Relaxed structures from a DFT study of Sb on As's site at the Ga core of the 30° Shockley partial in GaAs (F-43m)

They can include metastable forms and reference structures, such as a clean host or a free molecule. Learned potentials proposed many of the starting structures, and made any amorphous part.

The defect in the dipole's cell (As287Ga288Sb), relaxed in r2SCAN:
576
Lattice="21.4436 -19.6645 0.9696 20.3312 19.6645 -0.8532 0 0 16.0337" pbc="T T T"
As 12.496 9.401 -0.359
Ga 28.723 10.224 -0.287
As 17.196 6.133 -0.183
As 24.15 6.123 -0.153
Ga 19.517 6.942 -0.151
Ga 26.456 6.938 -0.206
As 19.49 9.395 -0.163
As 26.425 9.389 -0.21
Ga 14.831 10.212 -0.232
Ga 21.806 10.208 -0.157
As 14.861 12.674 -0.205
Ga 24.116 13.478 -0.15
Ga 17.261 3.682 -0.118
Ga 24.217 3.67 -0.099
As 21.807 12.662 -0.122
Ga 17.193 13.49 -0.13
As 24.141 15.932 -0.075
Ga 22.023 0.399 0.044
As 17.261 15.946 -0.043
Ga 19.59 16.778 -0.017
As 12.97 -0.457 0.141
Ga 15.215 0.413 0.052
Ga 26.854 -2.854 0.232
Ga 12.987 -2.918 0.287
Sb 31.652 -3.567 0.369
Ga 10.73 -6.306 0.47
Ga 31.625 -6.187 0.496
As 10.758 -3.897 0.476
As 8.392 -7.007 0.596
Ga 6.103 -2.9 0.72
Ga 34.129 -2.767 0.886
As 6.142 -0.426 0.86
Ga 3.904 0.443 0.967
As 41.23 -0.423 1.101
Ga 38.941 0.413 1.163
As 4.221 2.885 1.204
As 34.198 -0.334 1.293
Ga 6.582 3.686 1.268
As 6.636 6.142 1.369
Ga 34.491 3.747 1.506
As 34.526 6.19 1.536
Ga 8.982 6.926 1.558
Ga 11.336 10.232 1.63
As 11.428 2.808 1.683
As 32.192 2.99 1.675
As 13.691 6.128 1.722
Ga 29.908 6.996 1.671
As 29.891 9.435 1.693
As 9.584 -0.622 1.764
Ga 13.744 3.673 1.798
Ga 27.676 3.683 1.849
As 27.62 6.138 1.789
Ga 16.018 6.945 1.806
As 16.003 9.401 1.786
As 22.961 9.39 1.842
Ga 18.328 10.213 1.839
Ga 25.27 10.203 1.803
As 25.264 12.654 1.835
As 18.432 2.857 1.91
As 25.38 2.857 1.909
Ga 20.745 3.671 1.919
As 20.68 6.123 1.861
Ga 22.992 6.937 1.852
As 18.343 12.669 1.876
Ga 20.663 13.488 1.894
As 23.216 -0.42 2.047
As 30.027 -0.381 1.972
Ga 25.516 0.404 2.009
As 20.716 15.944 1.979
Ga 23.03 16.775 1.959
As 16.277 -0.416 2.113
Ga 11.767 0.395 2.075
Ga 18.574 0.408 2.068
As 18.732 -16.787 2.209
Ga 21.043 -15.957 2.176
As 21.038 -3.686 2.189
Ga 16.407 -2.869 2.216
Ga 23.349 -2.87 2.19
As 21.106 -13.502 2.252
Ga 16.498 -12.669 2.312
Ga 23.426 -12.685 2.262
As 16.501 -10.219 2.335
As 23.448 -10.228 2.29
Ga 18.81 -9.406 2.291
Ga 25.772 -9.415 2.333
As 18.788 -6.954 2.273
As 25.766 -6.958 2.306
Ga 21.099 -6.138 2.257
As 14.115 -3.705 2.306
As 28.017 -3.678 2.299
Ga 14.155 -6.159 2.352
Ga 28.093 -6.137 2.379
Ga 9.557 -3.01 2.407
Ga 30.308 -2.783 2.416
Ga 32.175 0.648 2.383
As 30.449 -10.264 2.485
Ga 11.876 -9.441 2.467
As 11.861 -6.998 2.495
As 32.802 -6.964 2.552
Ga 7.234 -6.201 2.615
As 7.253 -3.756 2.669
Ga 7.496 0.414 2.747
Ga 35.142 -6.156 2.758
As 35.229 -3.697 2.873
Ga 37.574 -2.889 2.954
As 2.837 -0.424 2.977
Ga 0.553 0.421 3.038
As 37.802 -0.433 3.153
Ga 35.526 0.388 3.256
As 7.797 2.827 3.26
As 35.623 2.87 3.466
Ga 10.171 3.585 3.609
As 10.165 6.069 3.596
Ga 33.379 6.99 3.561
Ga 31.084 3.848 3.688
As 31.05 6.262 3.679
Ga 12.497 6.922 3.704
As 12.501 9.393 3.658
Ga 28.736 10.224 3.718
As 14.927 2.852 3.845
As 28.834 2.881 3.848
As 17.191 6.125 3.826
Ga 26.463 6.95 3.799
As 19.491 9.394 3.845
As 26.431 9.401 3.797
Ga 14.831 10.218 3.779
As 14.851 12.681 3.81
As 21.916 2.854 3.933
Ga 17.253 3.671 3.894
Ga 24.218 3.672 3.907
As 24.158 6.126 3.853
Ga 19.513 6.939 3.858
Ga 21.808 10.211 3.851
As 21.819 12.667 3.885
Ga 17.184 13.487 3.885
Ga 24.132 13.488 3.857
As 24.185 15.947 3.931
Ga 22.058 0.403 4.041
Ga 28.902 0.407 3.99
As 17.253 15.942 3.987
Ga 19.576 16.776 4.002
As 19.764 -0.418 4.062
As 26.623 -0.418 4.059
Ga 15.056 0.409 4.086
As 22.186 -16.782 4.174
Ga 17.585 -15.958 4.234
Ga 24.514 -15.952 4.185
As 17.575 -3.691 4.216
As 24.511 -3.692 4.225
Ga 19.875 -2.869 4.184
As 12.732 -0.436 4.197
As 17.641 -13.501 4.3
As 24.584 -13.497 4.269
Ga 19.951 -12.681 4.265
Ga 26.916 -12.685 4.332
As 19.965 -10.226 4.292
Ga 22.28 -9.411 4.29
As 15.327 -6.964 4.34
As 22.263 -6.957 4.271
Ga 17.63 -6.143 4.279
Ga 24.583 -6.145 4.295
Ga 12.94 -2.885 4.299
Ga 26.822 -2.865 4.263
As 13.049 -10.24 4.438
As 26.95 -10.223 4.351
Ga 15.349 -9.412 4.351
As 29.298 -6.934 4.41
As 31.658 -3.58 4.425
Ga 29.286 -9.409 4.46
Ga 10.671 -6.142 4.487
Ga 31.628 -6.067 4.502
As 10.638 -3.662 4.499
As 8.384 -6.993 4.603
Ga 6.172 -2.901 4.722
As 6.419 -0.438 4.818
Ga 34.046 -2.836 4.861
Ga 4.093 0.418 4.939
Ga 32.258 0.649 4.866
As 41.161 -0.424 5.133
Ga 38.874 0.417 5.208
As 4.251 2.874 5.203
As 34.387 -0.424 5.277
Ga 6.598 3.678 5.261
As 6.648 6.139 5.365
Ga 34.511 3.757 5.489
As 34.534 6.196 5.546
As 32.228 2.976 5.637
Ga 8.988 6.93 5.558
Ga 11.33 10.255 5.626
As 11.386 2.784 5.715
As 13.681 6.108 5.738
Ga 29.902 7.006 5.709
As 29.889 9.443 5.714
Ga 13.725 3.646 5.817
Ga 27.664 3.695 5.833
As 27.613 6.148 5.801
Ga 16.011 6.935 5.815
As 16.001 9.393 5.793
As 22.961 9.387 5.85
Ga 18.328 10.207 5.847
Ga 25.269 10.199 5.812
As 25.258 12.648 5.849
As 30.24 -0.348 5.946
As 18.438 2.857 5.915
As 25.371 2.859 5.919
Ga 20.748 3.671 5.925
As 20.682 6.123 5.868
Ga 22.993 6.936 5.857
As 18.346 12.663 5.882
Ga 20.666 13.486 5.898
Ga 18.591 0.408 6.039
Ga 25.476 0.405 6.047
As 20.727 15.942 5.98
Ga 23.04 16.782 5.954
As 16.301 -0.423 6.059
As 23.187 -0.421 6.075
As 18.72 -16.785 6.224
Ga 21.035 -15.954 6.189
As 21.03 -3.687 6.206
Ga 16.408 -2.874 6.208
Ga 23.338 -2.871 6.208
As 21.103 -13.499 6.262
Ga 16.504 -12.665 6.319
Ga 23.422 -12.675 6.272
As 16.503 -10.216 6.348
As 23.45 -10.22 6.298
Ga 18.811 -9.405 6.303
Ga 25.777 -9.406 6.343
As 18.785 -6.953 6.288
As 25.774 -6.947 6.314
Ga 14.16 -6.162 6.345
Ga 21.096 -6.14 6.269
As 14.117 -3.71 6.284
As 28.07 -3.657 6.288
Ga 30.399 -2.782 6.334
Ga 11.626 0.384 6.272
Ga 11.876 -9.444 6.441
As 11.864 -7.003 6.436
Ga 28.103 -6.118 6.384
As 30.452 -10.258 6.49
As 32.792 -6.933 6.547
Ga 7.229 -6.213 6.633
Ga 9.525 -3.008 6.624
As 7.228 -3.773 6.715
Ga 35.132 -6.146 6.778
As 35.179 -3.687 6.884
As 2.876 -0.416 6.916
Ga 7.353 0.436 6.947
Ga 37.532 -2.876 6.962
Ga 0.586 0.422 6.995
As 37.711 -0.416 7.205
As 9.518 -0.615 7.255
Ga 35.415 0.445 7.339
As 7.76 2.855 7.288
As 35.602 2.903 7.483
Ga 10.15 3.604 7.631
As 10.156 6.083 7.606
Ga 33.37 6.996 7.568
Ga 31.084 3.73 7.673
As 31.068 6.182 7.676
Ga 12.491 6.933 7.709
As 12.497 9.406 7.657
Ga 28.722 10.225 7.73
As 28.81 2.89 7.837
As 17.198 6.132 7.834
Ga 26.453 6.944 7.811
As 26.424 9.394 7.808
Ga 14.832 10.216 7.785
As 14.858 12.677 7.813
Ga 28.997 0.445 7.909
As 14.95 2.848 7.851
As 21.909 2.853 7.944
Ga 17.262 3.681 7.898
Ga 24.213 3.673 7.918
As 24.149 6.125 7.864
Ga 19.518 6.941 7.866
As 19.492 9.393 7.854
Ga 21.808 10.207 7.859
As 21.809 12.661 7.895
Ga 17.19 13.488 7.887
Ga 24.118 13.478 7.867
As 24.145 15.932 7.942
As 26.696 -0.407 8.03
As 17.256 15.944 7.974
Ga 19.587 16.779 7.999
As 19.719 -0.416 8.08
Ga 15.215 0.411 8.069
Ga 22.019 0.401 8.06
As 22.196 -16.782 8.174
Ga 17.58 -15.958 8.249
Ga 24.524 -15.954 8.183
As 17.554 -3.687 8.227
As 24.534 -3.683 8.224
Ga 19.856 -2.867 8.194
As 12.97 -0.458 8.158
As 17.639 -13.5 8.311
As 24.589 -13.499 8.268
Ga 19.949 -12.682 8.276
Ga 26.923 -12.694 8.334
As 19.968 -10.226 8.301
Ga 22.284 -9.408 8.299
As 22.27 -6.954 8.278
Ga 17.617 -6.14 8.289
Ga 24.589 -6.138 8.301
Ga 12.987 -2.918 8.304
Ga 26.855 -2.856 8.25
As 13.027 -10.219 8.447
As 26.952 -10.23 8.357
Ga 15.336 -9.412 8.36
As 15.31 -6.96 8.352
As 29.295 -6.935 8.417
As 31.646 -3.586 8.407
Ga 29.285 -9.409 8.467
Ga 10.73 -6.306 8.486
Ga 31.625 -6.068 8.512
As 10.758 -3.897 8.493
As 8.392 -7.006 8.612
Ga 6.106 -2.9 8.736
Ga 34.003 -2.807 8.883
As 6.144 -0.426 8.877
Ga 3.906 0.444 8.984
As 41.227 -0.422 9.118
Ga 38.937 0.412 9.181
As 4.223 2.886 9.221
As 34.165 -0.365 9.299
Ga 6.583 3.688 9.284
As 6.638 6.145 9.386
Ga 34.489 3.748 9.523
As 34.526 6.19 9.553
Ga 8.983 6.93 9.574
Ga 11.331 10.253 9.634
As 11.429 2.807 9.699
As 32.189 2.997 9.689
As 13.693 6.124 9.735
Ga 29.907 6.997 9.687
As 29.89 9.437 9.71
As 9.585 -0.623 9.781
Ga 13.746 3.67 9.813
As 27.618 6.142 9.804
Ga 16.02 6.945 9.822
As 16.004 9.401 9.801
Ga 25.271 10.204 9.822
As 18.432 2.857 9.927
As 25.378 2.858 9.924
Ga 20.744 3.672 9.937
Ga 27.672 3.688 9.86
As 20.68 6.124 9.879
Ga 22.992 6.937 9.87
As 22.962 9.39 9.86
Ga 18.329 10.212 9.855
As 18.344 12.668 9.891
As 25.264 12.655 9.853
Ga 20.664 13.487 9.91
As 30.038 -0.404 9.965
Ga 25.511 0.405 10.019
As 20.721 15.943 9.991
Ga 23.034 16.775 9.973
As 16.276 -0.417 10.13
As 23.212 -0.419 10.061
Ga 11.767 0.395 10.092
Ga 18.573 0.408 10.086
As 18.732 -16.788 10.227
Ga 21.043 -15.957 10.193
As 21.033 -3.686 10.204
Ga 16.406 -2.869 10.233
Ga 23.342 -2.87 10.202
As 21.107 -13.502 10.268
Ga 16.497 -12.669 10.329
Ga 23.426 -12.684 10.278
As 23.449 -10.228 10.306
Ga 18.809 -9.406 10.307
Ga 25.774 -9.414 10.349
As 18.787 -6.954 10.29
As 25.766 -6.957 10.322
Ga 21.098 -6.139 10.273
As 14.115 -3.705 10.324
As 28.047 -3.676 10.296
Ga 30.371 -2.82 10.319
As 16.501 -10.22 10.352
Ga 14.155 -6.159 10.369
Ga 28.091 -6.132 10.392
Ga 9.559 -3.011 10.425
Ga 32.168 0.656 10.387
As 30.451 -10.258 10.5
Ga 11.875 -9.44 10.484
As 11.861 -6.998 10.512
As 32.795 -6.935 10.553
Ga 7.235 -6.201 10.632
As 7.254 -3.756 10.687
Ga 35.137 -6.149 10.776
Ga 7.497 0.414 10.763
As 35.193 -3.691 10.866
Ga 37.551 -2.889 10.956
As 2.837 -0.424 10.992
Ga 0.553 0.421 11.053
As 37.79 -0.435 11.167
Ga 35.506 0.366 11.267
As 7.798 2.827 11.276
As 35.616 2.856 11.478
Ga 10.171 3.585 11.625
As 10.165 6.069 11.61
Ga 33.378 6.991 11.577
Ga 31.082 3.849 11.703
As 31.049 6.264 11.695
Ga 12.497 6.92 11.712
As 12.503 9.39 11.656
Ga 28.736 10.223 11.736
As 28.833 2.877 11.849
As 17.191 6.125 11.843
Ga 26.463 6.95 11.817
As 26.431 9.401 11.815
Ga 14.83 10.219 11.793
As 14.851 12.682 11.824
As 14.928 2.852 11.862
As 21.916 2.854 11.95
Ga 17.253 3.671 11.911
Ga 24.218 3.672 11.924
As 24.158 6.126 11.871
Ga 19.512 6.939 11.876
As 19.491 9.394 11.862
Ga 21.808 10.211 11.868
As 21.819 12.667 11.902
Ga 17.185 13.487 11.898
Ga 24.132 13.488 11.874
As 24.185 15.947 11.947
Ga 28.895 0.404 11.975
As 17.256 15.943 11.982
Ga 19.578 16.776 12.007
As 19.764 -0.418 12.08
As 26.617 -0.42 12.065
Ga 15.057 0.409 12.104
Ga 22.058 0.403 12.057
As 22.186 -16.782 12.19
Ga 17.578 -15.964 12.248
Ga 24.514 -15.952 12.202
As 17.575 -3.691 12.234
As 24.511 -3.694 12.228
Ga 19.875 -2.869 12.201
As 12.733 -0.436 12.215
As 17.638 -13.505 12.316
As 24.584 -13.497 12.286
Ga 19.948 -12.684 12.281
Ga 26.917 -12.685 12.349
As 19.963 -10.228 12.309
Ga 22.279 -9.412 12.306
As 22.262 -6.958 12.287
Ga 17.63 -6.143 12.296
Ga 24.582 -6.147 12.31
Ga 12.94 -2.885 12.316
Ga 26.822 -2.867 12.253
As 26.951 -10.224 12.368
Ga 15.348 -9.412 12.368
As 15.327 -6.964 12.357
As 29.297 -6.936 12.422
As 31.658 -3.58 12.379
As 13.049 -10.239 12.454
Ga 29.286 -9.41 12.477
Ga 10.671 -6.142 12.504
Ga 31.626 -6.067 12.516
As 10.638 -3.662 12.517
As 8.384 -6.993 12.621
Ga 6.172 -2.902 12.739
As 6.419 -0.438 12.834
Ga 34.043 -2.839 12.878
Ga 32.253 0.655 12.869
Ga 4.093 0.416 12.955
As 41.158 -0.424 13.145
Ga 38.871 0.416 13.221
As 4.25 2.873 13.219
As 34.374 -0.426 13.3
Ga 6.598 3.675 13.277
As 6.647 6.136 13.382
Ga 34.51 3.757 13.499
As 34.534 6.196 13.56
Ga 8.987 6.926 13.574
Ga 11.339 10.233 13.629
As 11.386 2.785 13.731
As 32.227 2.978 13.653
Ga 29.903 7.004 13.727
As 29.889 9.441 13.731
Ga 13.724 3.648 13.832
Ga 27.668 3.686 13.845
As 13.679 6.11 13.751
As 27.615 6.141 13.815
Ga 16.01 6.935 13.831
As 15.999 9.394 13.808
Ga 25.269 10.198 13.83
As 30.216 -0.316 13.936
As 18.438 2.857 13.933
As 25.373 2.857 13.935
Ga 20.749 3.671 13.943
As 20.682 6.123 13.885
Ga 22.993 6.935 13.875
As 22.96 9.387 13.867
Ga 18.326 10.208 13.863
As 25.258 12.648 13.866
As 18.346 12.665 13.897
Ga 20.665 13.487 13.914
As 20.723 15.943 13.992
Ga 23.038 16.781 13.969
As 16.302 -0.422 14.076
As 23.189 -0.423 14.09
Ga 18.592 0.408 14.057
Ga 25.478 0.403 14.058
As 18.718 -16.785 14.238
Ga 21.033 -15.955 14.204
As 21.035 -3.687 14.221
Ga 16.409 -2.874 14.226
Ga 23.345 -2.873 14.219
Ga 30.329 -2.741 14.222
As 21.101 -13.5 14.278
Ga 16.504 -12.666 14.335
Ga 23.42 -12.678 14.288
As 23.448 -10.222 14.314
Ga 18.811 -9.405 14.319
As 18.786 -6.953 14.304
As 25.772 -6.95 14.33
Ga 21.097 -6.14 14.286
As 14.118 -3.71 14.301
As 28.038 -3.662 14.281
Ga 11.626 0.384 14.288
As 16.503 -10.216 14.364
Ga 25.774 -9.409 14.359
Ga 14.16 -6.162 14.362
Ga 28.102 -6.126 14.395
As 30.452 -10.264 14.506
Ga 11.876 -9.444 14.458
As 11.864 -7.003 14.453
As 32.804 -6.966 14.546
Ga 9.524 -3.008 14.642
Ga 7.228 -6.214 14.65
As 7.227 -3.773 14.732
Ga 35.137 -6.147 14.797
As 35.216 -3.685 14.889
As 2.874 -0.416 14.931
Ga 37.557 -2.879 14.962
Ga 0.584 0.421 15.009
Ga 7.352 0.435 14.964
As 37.715 -0.418 15.22
As 9.517 -0.615 15.272
As 7.759 2.853 15.305
Ga 35.424 0.457 15.35
As 35.604 2.912 15.495
Ga 10.149 3.603 15.648
As 10.155 6.081 15.623
Ga 33.371 6.994 15.585
Ga 31.086 3.726 15.693
As 31.069 6.179 15.694
Ga 12.491 6.93 15.726
Ga 28.991 0.441 15.93
As 14.949 2.851 15.869
As 28.812 2.887 15.856
As 26.692 -0.408 16.047
As 21.912 2.851 15.961
As 19.722 -0.416 16.098
As 22.192 -16.784 16.189
Ga 24.52 -15.958 16.199
As 17.558 -3.686 16.244
As 24.536 -3.685 16.241
Ga 19.862 -2.867 16.211
Ga 17.583 -15.954 16.263
As 17.64 -13.498 16.327
As 24.584 -13.505 16.285
Ga 19.95 -12.68 16.292
As 19.969 -10.225 16.318
Ga 22.284 -9.409 16.316
As 22.27 -6.954 16.295
Ga 17.618 -6.14 16.306
Ga 24.591 -6.14 16.318
Ga 26.917 -12.704 16.35
As 26.941 -10.244 16.374
Ga 15.337 -9.412 16.377
As 15.311 -6.96 16.369
As 29.277 -6.967 16.434
As 13.027 -10.221 16.463
Ga 29.27 -9.432 16.484
